Ir (Fm3̄m), cobalt as a solute on the (111) face, unreconstructed, with the B step (close-packed, with a triangular microfacet), on the vicinal (332) surface with terraces 12.5 Å wide, one Co per 8.1 Å of step, with Co attached to the step as an adatom; r2SCAN+rVV10 on rescaled PBEsol geometries; local magnetic moment on Co 2.2 μ_B